Computed values

| compound | case | method | remark | total energy minus that of the AbBcA BcAaB stacking [meV per unit cell] | interlayer spacing d (between the facing atomic planes) [Å] |
|---|---|---|---|---|---|
| bilayer of α-In2Se3-type Al2Se3 (fourfold side up) on α-In2Se3-type Al2Se3 (fourfold side down) in AbBcA AbCcA stacking | sites lettered from the bottom, anions in capitals | optB86b-vdW | not checked against measurements; sensitive to the choice of valence shells | 78.91 | 3.857 |